Computed values

| Compound | Symmetry | Case | Functional | Result | lab value |
|---|---|---|---|---|---|
| hexagonal La2O3 | P-3m1 | (0001) surface, 18.6 Å film | PBEsol0 | calculated E_g^dir 6.226 eV | La2O3 (C-form, Ia-3): optical gap = 5.6 eV (film, onset of strong absorption, UV absorption edge) |
| TaW2N3 | P-6m2 | - | GGA-PBE | formation enthalpy -0.40 eV/atom | - |